First-principles data

r2SCAN predicts that lead bromide in Fm-3m, no. 225 has a net moment of 0.00 μB/atom. r2SCAN gives Zr6Si in I4/mcm, no. 140 a net moment of 0.00 μB/atom. r2SCAN+U predicts that BaYNiO4 in Cmcm (remark: the magnetic order is undecided) has a net moment of 0.14 μB/atom. r2SCAN gives AlGe in Pbca, no. 61 a net moment of 0.00 μB/atom. r2SCAN+rVV10 gives Cu2CSe3 in P2 a net moment of 0.00 μB/atom. r2SCAN+U predicts that HfTi3O5 in P21 has a net moment of 0.00 μB/atom. r2SCAN gives ZnFe2GeN4 in I212121, no. 24 a net moment of 0.00 μB/atom. r2SCAN gives FeCoCu2Be3 in Cmcm, no. 63 (remark: the magnetic order is undecided) a net moment of 0.30 μB/atom. r2SCAN predicts that BaZn4O5 in Cmc21, no. 36 has a net moment of 0.00 μB/atom. r2SCAN predicts that La3Rh4Zn4 in Immm, no. 71 has a net moment of 0.00 μB/atom. r2SCAN gives Rb3Li(O2)4 in I4/mmm (remark: the magnetic order is undecided) a net moment of 0.33 μB/atom. r2SCAN+rVV10 predicts that NiMnS2 in P3m1, no. 156 has a net moment of 0.00 μB/atom. r2SCAN predicts that Mg3B2N4 in P42/nnm, no. 134 has a net moment of 0.00 μB/atom. r2SCAN gives Ba5Mn2Cu2Al2As6Te2 in I-4m2 a net moment of 0.00 μB/atom. r2SCAN predicts that V3Cr5Ag2 in P4/nmm, no. 129 (remark: the magnetic order is undecided) has a net moment of 0.12 μB/atom. r2SCAN+rVV10 predicts that Ag4NiTe4 in P-43m, no. 215 has a net moment of 0.00 μB/atom. r2SCAN+rVV10 gives Cu2SnPS4F in Cmc21 a net moment of 0.00 μB/atom. r2SCAN gives CuGa3O6 in P-1, no. 2 a net moment of 0.00 μB/atom. r2SCAN predicts that FeGa in Pnma, no. 62 (remark: the magnetic order is undecided) has a net moment of 1.24 μB/atom. r2SCAN predicts that Ti7Ge in P-6m2, no. 187 (remark: the magnetic order is undecided) has a net moment of 0.09 μB/atom. r2SCAN predicts that MgBeO2 in Pmn21, no. 31 has a net moment of 0.00 μB/atom. r2SCAN gives HfTi2CdC2 in P63/mmc, no. 194 a net moment of 0.00 μB/atom. r2SCAN gives BaSrYTaO6 in R3 a net moment of 0.00 μB/atom. r2SCAN gives HfNbWFe3 in R3m a net moment of 0.00 μB/atom. r2SCAN predicts that SrV3In5 in P6/mmm, no. 191 has a net moment of 0.15 μB/atom. PBEsol gives Ba4TiTa3O12 in P4/mmm, no. 123 a net moment of 0.00 μB/atom. r2SCAN gives In3O5 in P1, no. 1 (remark: the magnetic order is undecided) a net moment of 0.03 μB/atom. r2SCAN predicts that VPdAu in C2/m, no. 12 has a net moment of 0.00 μB/atom. r2SCAN+U+rVV10 gives CuCoO3 in P-1 a net moment of 0.00 μB/atom. r2SCAN gives Pt4Au5P in Amm2, no. 38 a net moment of 0.00 μB/atom. r2SCAN+rVV10 predicts that BeAlAsTe in Pmn21 has a net moment of 0.00 μB/atom. r2SCAN gives Pd2HfO6 in Pbcn, no. 60 a net moment of 0.00 μB/atom.